We ran DFT-r2SCAN on the H-N interstitial pair in copper (Cu) in Fm-3m (108-site supercell, H–N distance 4.38 Å, no shared host neighbors, H coordinated by 6 Cu and N by 6 Cu) (remark: not checked against measurements) and found that its E_b (positive if bound) is 0.005 eV.
We ran PBEsol on r2SCAN geometries on the γ-line for a rigid shift of 1/3[11-20] on the (0001) plane of gallium(III) oxide (Ga2O3) in R-3c (interlayer distance across the slip plane: 0.59 Å) (remark: not checked against measurements) and found that its unstable stacking fault energy γ_usf with relaxation only normal to the slip plane is 2434 mJ/m².
When tungsten on the calcium site in cubic calcium fluoride is calculated with G0W0@r2SCAN + r2SCAN relaxation energies (remark: spin-orbit coupling matters here, and is left out; less sure for a partly filled d or f shell; an unsure finite-size correction; the carriers may be the host's own; a charge may not be stable; the host's gap may be too narrow; not converged with the cell's size; not checked against measurements), the ε(4+/3+) − E_v is 2.69 eV.
When gaseous MoCl3Br (name: bromotrichloromolybdenum) is calculated with ωB97X-D3(BJ), the ZPE is 0.130 eV, the smallest harmonic wavenumber is 81 cm⁻¹ and the highest harmonic vibrational frequency is 452 cm⁻¹.
When the gas-phase dissociation IrCl(OH)⁺ → IrCl + OH⁺ is calculated with ωB97M-V//ωB97X-D3(BJ) (remark: not checked against measurements; a ground state's spin is unsure; spin-contaminated), the dissociation energy at 0 K is 7.25 eV.
When the reaction HfCpCl3 → Hf(C5H5)Cl2* + Cl* (HfCpCl3 = trichloro(cyclopentadienyl)hafnium) on a-WO3 surface (4.1 OH nm⁻²) representing the native oxide of tungsten (A = 1.46 nm² per cell) is calculated with rev-vdW-DF2//r2SCAN+rVV10 (remark: r2SCAN+rVV10 missed its lab check on barriers; one patch of a glass that a learned potential made), the activation barrier relative to the adsorbed state is 1.09 eV and the transition-state energy relative to the separated reactants is 0.09 eV.
We ran scalar-relativistic r2SCAN on a free pair of neutral potassium and tungsten atoms (lowest-energy spin-unrestricted solution found) and found that its ⟨S²⟩ at 0.3 Å is 0.76, its ⟨S²⟩ at 0.35 Å is 0.77, its ⟨S²⟩ at 0.4 Å is 0.77, its ⟨S²⟩ at 0.45 Å is 0.76, its ⟨S²⟩ at 0.5 Å is 0.76 and its ⟨S²⟩ at 0.6 Å is 0.76.
We ran r2SCAN ΔSCF on r2SCAN+rVV10 geometries on a C atom (bonded to H, C and N; C-C 1.36 Å, C-N 1.38 Å) of intact adsorbed imidazole on (0001) face of ruthenium with 25% of its hcp hollows filled by oxygen in a 2×2 superstructure (surface coverage 0.99 nm⁻²) (remark: not checked against measurements) and found that its core-level C 1s binding-energy shift (relative to C bonded to H, C and N in gaseous imidazole, 1.37 and 1.37 Å from its heavy neighbours, after adding the adsorbate-free surface's work function) is -0.35 eV, its initial-state part of the C 1s shift (relative to C bonded to H, C and N in gaseous imidazole, 1.37 and 1.37 Å from its heavy neighbours, after adding the adsorbate-free surface's work function) is 1.86 eV and its final-state (screening) part of the C 1s shift (relative to C bonded to H, C and N in gaseous imidazole, 1.37 and 1.37 Å from its heavy neighbours, after adding the adsorbate-free surface's work function) is -2.21 eV.
We ran transition-state theory on optB88-vdW//r2SCAN+rVV10 (no better than guessing on published processes) on the initial uptake of tetrakis(dimethylamido)hafnium after the inhibitor iodoethane (100 Pa; a layer with a one-molecule gap in each cell wherever it stays) on bare W(110) versus amorphous Si3N4 with 4.3 NH2 and 4.3 NH per nm² (at 10 Pa precursor) (remark: r2SCAN+rVV10 missed its lab check on sticking probabilities; first steps on ideal surfaces, not a film's selectivity; one patch of a glass that a learned potential made; the slab has a lower form; this approach missed its lab check on selectivity; uptake on W(110) may be too high) and found that its base-10 logarithm of the uptake rate on W(110) relative to Si3N4 at 150 °C is -8.2, its base-10 logarithm of the uptake rate on W(110) relative to Si3N4 at 250 °C is -7.0 and its base-10 logarithm of the uptake rate on W(110) relative to Si3N4 at 350 °C is -5.9.
When the reaction CH2CH* → CH2* + CH* on Si/Ti-terminated C54-TiSi2(131) (axes a < b < c) is calculated with RPBE//rev-vdW-DF2, the E_a from the adsorbed reactant is 1.27 eV.
We ran RPBE on r2SCAN+rVV10 geometries on (001)-oriented polar orthorhombic Hf0.5Zr0.5O2 (space group Pca2_1) between short-circuited (110)-oriented tungsten electrodes (8 cation planes thick, ordered alloy, bcc W strained to fit the film, abrupt single-domain model, polarization counted from cubic fluorite, with 1/2 O removed and 1/2 F added for each outermost cation at its top interface) (remark: not checked against measurements) and found that its change in mean electron barrier of both interfaces on polarization reversal (P_up − P_down) is 0.06 eV and its energy of the up-polarized state relative to the down-polarized state is -0.05 J m⁻².
We ran PBEsol ΔSCF on r2SCAN+rVV10 geometries on an O atom (bonded to C, and to Al of the surface) of intact adsorbed CF3COOH on pristine (0001) facet of α-phase Al2O3 (surface coverage 0.73 nm⁻²) (remark: its lab check passed, but had no case like this; at best metastable, as a reacted form is lower; a bond of the surface opens) and found that its O 1s binding energy (referenced to the vacuum level of the adsorbate-free surface, calibrated to one measured line) is 536.62 eV and its O 1s BE shift from the substrate signal is 1.16 eV.
We ran ωB97M-V/SMD//B3LYP-D4 on the second TS of H2SO4-promoted hydrolytic Si–O bond scission in aqueous SiF3-OSi(OH)3 (a molecular model of SiO2) (3 further explicit waters, etchant at 1 mol/L, its parts already together, associative path; at this point: 2 H transfers) and found that its Si(central)–O(leaving) Wiberg index is 0.70, its central Si atomic charge (IAO) is 2.05 e and its net atomic charge of the leaving O from IAO population analysis is -1.02 e.
When Si-site P complexed with H in the vicinity of the Si(001)–SiO2 interface (d_int = 3.7 Å (in Si, from interface #1)) is calculated with HISS (remark: one site in one model; shallow levels aren't counted; its depth differs with its charge), the stable charge state at the Si VBM is 2 e and the q at E_F = E_CBM of Si is 0.00 e.
We ran optB88-vdW//rev-vdW-DF2 on dissociation of adsorbed AlH(acac) into adsorbed AlH and adsorbed acetylacetonate on the (111) surface of Ir (acac: acetylacetonate) (remark: the same calculation in rev-vdW-DF2 missed its lab check; the barrier may be far too high, as the path may not begin at the reactant's lowest pose; DFT didn't follow the whole path) and found that its E_a from the adsorbed reactant is 2.06 eV.
We ran ωB97M-V//ωB97X-D3(BJ) on the gas-phase dissociation Si(OH)(OtBu)2⁻ → Si(OtBu)2 + OH⁻ (remark: not checked against measurements) and found that its dissociation energy at 0 K is 3.01 eV.
We ran HISS on H added to a Ga vacancy near the interface of amorphous HfO2 on amorphous InGa3Zn2O8 (3.0 Å deep in a-InGa3Zn2O8, measured from interface 1) (remark: one site in one model; includes a wider rearrangement of the stack; the passivant doesn't stay bonded at the defect; its depth differs with its charge; not checked against measurements) and found that its passivation energy with respect to molecular H2 for E_F at midgap of amorphous InGa3Zn2O8 (exothermic < 0) is -2.37 eV.
We ran DFT-r2SCAN on tungsten on the hafnium site in ordered Hf0.5Zr0.5O2 in Pc (total spin moment of 1 μB in the +1 charge state and 2 μB in the 0 charge state) and found that its mass-weighted displacement ΔQ between charge states +1 and 0 is 1.50 amu^½ Å and its maximum displacement of any atom between the q = +1 and q = 0 geometries is 0.10 Å.
When a chlorine interstitial defect in α-aluminium fluoride is calculated with r2SCAN with HSE06 band edges (remark: a lower state may be missing; an unsure finite-size correction; the carriers may be the host's own; a charge may not be stable; the host's gap may be too narrow), the ε(2+/+) − E_v is 1.35 eV and the E_c − ε(2+/+) is 9.17 eV.
We ran HSE06 ΔSCF on r2SCAN+rVV10 geometries on a C atom (bonded to 3 H and Al; one of 2 alike) of intact adsorbed AlMe2Cl on hydroxylated (111) surface of MgO with a bridging OH coverage of 13.1 nm⁻² (surface coverage 1.09 nm⁻²) (remark: its lab check passed, but had no case like this) and found that its C 1s binding energy (referenced to the vacuum level of the adsorbate-free surface, calibrated to one measured line) is 286.53 eV.
When a Y atom (bonded to 15 C) of gaseous tris(ethylcyclopentadienyl)yttrium (Y(EtCp)3) (molecule in vacuo) is calculated with RPBE ΔSCF on r2SCAN+rVV10 geometries (remark: its lab check passed, but lacked some of these elements; its calibration, in a metal, may not carry over; less sure for a transition metal in a compound), the Y 3d5/2 ionization potential (IP, relative to vacuum, aligned to one experimental line) is 162.16 eV.
We ran optB88-vdW//rev-vdW-DF2 on the reaction Rh(acac)3(g) + 69/2 H2O2(g) → Rh(s) + 15 CO2(g) + 45 H2O(g) (acac: acetylacetonate) (remark: this method missed its lab check, putting depositions too far uphill) and found that its ΔE_rxn (electronic) is -105.19 eV, its Gibbs free energy change at 200 °C for gaseous reactants and products each at 1 bar is -122.12 eV, its Gibbs free energy change at 300 °C for gaseous reactants and products each at 1 bar is -125.45 eV and its Gibbs free energy change at 400 °C for gaseous reactants and products each at 1 bar is -128.69 eV.
When a Ga atom (bonded to 5 O; 2.66 Å from the defect) at interstitial H (charge +1; as a hydroxyl; nearest metals Ga at 2.4 Å, Ga at 2.7 Å, In at 2.7 Å, Zn at 2.8 Å and Ga at 2.9 Å) in amorphous In-Ga-Zn-O (In:Ga:Zn = 2:3:1) is calculated with DFT-r2SCAN (remark: such values missed their lab check; a learned potential made the glass), the ⁷¹Ga QCC (C_Q) is -22.6 MHz and the EFG tensor asymmetry is 0.08.
When the aqueous deprotonation reaction [Zn(C2HO4)(H2O)4]⁺ → [Zn(C2O4)(H2O)4] + H⁺ (ligand, in any protonation state: oxalate) is calculated with ωB97M-V/C-PCM//B3LYP-D4 with no outer waters and a literature proton hydration energy (remark: the same calculation in ωB97M-V/SMD missed its lab check), the acid dissociation constant (pKa) at 25 °C is -0.2.
When polar orthorhombic (Pca21) ZrO2 ((001) film at -1% biaxial strain, lowest unconstrained path found for polarization reversal in 32 formula units) is calculated with DFT (LDA) (remark: not checked against measurements), the polarization reversal barrier is 31.7 meV per formula unit.
We ran DFT-r2SCAN on Cl at the Mo(110)/TiN(111) coincidence interface with N-terminated TiN (solute replacing the most open Mo atom, one per 0.98 nm², 14:13 surface-cell coincidence, 0.8° rotation, strain on TiN 0.2% and -2.7%) (remark: not checked against measurements; an idealized interface, with no sites tried inside the TiN) and found that its E_seg relative to a substitutional site in bulk Mo (negative if bound) is -0.63 eV.
When an O vacancy near the interface of amorphous HfO2 on amorphous InGaZn4O7 (2.9 Å into the amorphous InGaZn4O7 from interface 2, at a site bonded to 1 Ga + 3 Zn) is calculated with TASK (remark: one site in one model; a metastable level in HSE06; the glass itself may hold the carrier; the same calculation in HSE06 missed its lab check), the (+1/0) charge transition level above the a-InGaZn4O7 VBM is 2.11 eV.
We ran r2SCAN-D4//ωB97X-D3(BJ) on the gas-phase protolysis Ni(CH2CHCH2)Cp + HI → Ni(CH2CHCH2)I + CpH (remark: the same calculation in ωB97M-V missed its lab check on activation energies; the saddle lies below the separated products) and found that its ΔH‡(298 K) relative to separated reactants on the singlet surface is 13.5 kJ/mol.
When tin on the lithium site in ferroelectric LN (atoms exchanged with reservoirs of the pure elements) is calculated with r2SCAN with HSE06 band edges (remark: not checked against measurements), the formation energy with the Fermi level at midgap is 0.07 eV and the most stable charge state with the Fermi level at midgap is 3 e.
When the gas-phase encounter complex of HfI4 and Si(OSiH3)3 leading to HfI3 and SiI(OSiH3)3 (doublet; second reactant: a molecular model of an E′ centre, which is a threefold Si with an unpaired electron; surface modeled: silica) is calculated with r2SCAN-D4//ωB97X-D3(BJ) (remark: not checked against measurements; strong spin-orbit coupling is left out), the relative enthalpy ΔH at 298 K (isolated reactants taken as zero) is -62.4 kJ/mol.
When monoclinic P21/c HfO2 co-doped with Al (6.25%) and Nb (6.25%) on the cation sublattice (film constrained in plane to the (001) net of the polar phase, biaxially strained by -2%, own lowest-energy orientation, alloy modeled by one Hf28Al2Nb2O64 SQS) is calculated with r2SCAN+rVV10 (remark: not checked against measurements), the tr(ε^S)/3 (static, relative) is 17.7, the out-of-plane static dielectric constant (constant strain, long axis parallel to the film normal, twofold axis perpendicular to it) is 15.1, the average high-frequency dielectric constant ε_∞ is 4.68, the lowest eigenvalue of the clamped static dielectric tensor is 14.7, the second-largest principal static permittivity at constant strain is 19.0 and the maximum principal value of the clamped static dielectric tensor (constant strain) is 19.3.
We ran HISS on chromium on the silicon site in β-silicon nitride (total spin moment of 2 μB in the 0 charge state and 3 μB in the -1 charge state) (remark: such barriers missed their lab check, and real ones can be far lower) and found that its Marcus electron-capture barrier, q = 0 is 2.30 eV, its classical hole capture barrier at charge -1 from the configuration coordinate diagram is 0.85 eV and its E_b (Marcus), hole capture, q = -1 is 0.75 eV.